crystal  symmetry  method  result
LaHfPd2  P4/mmm  r2SCAN meta-GGA  plasma frequency 4.90 eV; Fermi velocity v_F (rms) 5.12 ×10⁵ m/s; ρλ 11.4 ×10⁻¹⁶ Ω m²; minimum plasma energy ħω_p 3.69 eV; largest intraband plasma frequency 5.41 eV; electrical resistivity times electron mean free path (ρ·λ) for transport along the best axis 9.72 ×10⁻¹⁶ Ω m²
Hf-Pd-Ag compound Hf3Pd12Ag  P4/mmm  r2SCAN meta-GGA  unscreened Drude plasma energy 3.75 eV; lowest unscreened intraband plasma energy over electric-field directions 2.84 eV; lowest plasmon energy 9.31 eV; total solar absorptance of an opaque surface 46 %; visible light transmittance of a 10 nm film 10 %; hyperbolic window width 0.00 eV
infinite-layer CuO2Sr  P4/mmm  r2SCAN meta-GGA  d(log moment)/d(log volume) 0.20; K 119 GPa
rubidium uranium tin oxide (Rb4U3SnO12)  Im-3m  HSE06 hybrid DFT  theoretical E_g (with SOC) 2.14 eV